Q: What does r²SCAN give for the (1 0 0) surface of Sc₂Ga₃AlN₆ (space group C2/m) (thickness t = 4.5 Å)?
A: The electron affinity is 2.77 eV.

Task: estimate the r²SCAN result for LaPdBi2 (space group C2/m).
Answer: density of states within about 0.4 eV of the Fermi level 0.546 states/eV per atom

Task: estimate the r2SCAN+SOC result for the (1 0 0) surface of Zr₂Si (space group I4/mmm) (thickness t = 9.7 Å).
Answer: surface energy 1.94 J/m²

Q: What does r2SCAN+rVV10 give for N substituting for S (site 1 of 3) in Pb5SnS3Se3 (space group P3m1) (1 in 9) (remark: doubtful)?
A: The net spin moment of the cell is 0.500 μB and the largest spin moment on one atom is 0.063 μB.

Q: What does MS0 give for GeSi4C4Sn (space group I-4)?
A: The computed widest gap near the Fermi level is 1.438 eV and the computed gap between filled and empty levels is 1.438 eV.

Task: estimate the r2SCAN+D3(BJ) result for the Sb_Se defect in Ag₂HgSiS₂Se₂ (space group C2) (substitution level 1/8) (remark: doubtful: it includes the strain energy of another functional's geometry).
Answer: substitution energy 1.47 eV

Q: What does r²SCAN give for the Cd_Si defect in hexagonal CrSi₂ (substitution level 1/18)?
A: The lattice constant a is 4.434 Å, the lattice constant c is 6.334 Å, the mean distance from the doped site to its 10 nearest neighbours is 2.602 Å and the change in volume per atom is 3.442 %.

Q: What does GGA-PBEsol give for Ge substituting for Sb in SrMn2Sb2 (space group P-3m1) (1 in 12) (remark: doubtful)?
A: The net spin moment of the cell is 0.111 μB and the largest spin moment on one atom is 3.788 μB.

Task: estimate the r2SCAN+SOC result for the neutral V_Ag defect in AgAl₂Te₄ (space group P4̄2m) (supercell size: 28 atoms).
Answer: density of states within about 0.4 eV of the Fermi level 0.196 states/eV per atom

Task: estimate the r²SCAN result for the P_C defect in orthorhombic W₂C (substitution level 1/8).
Answer: lattice constant a 4.754 Å, lattice constant b 6.123 Å, lattice constant c 5.321 Å, mean distance from the doped site to its 6 nearest neighbours 2.308 Å and change in volume per atom 3.749 %

Task: estimate the GGA-PBEsol result for the neutral V_Bi defect in Bi₂WO₆ (space group P4₂/mnm) (36-atom supercell, referenced to the pure elements).
Answer: formation energy 4.63 eV

Task: estimate the N12 result for the (0 1 0) surface of Co₃PdNi₆ (space group P2₁/m) (thickness t = 7.0 Å).
Answer: net magnetic moment 0.91 μB per atom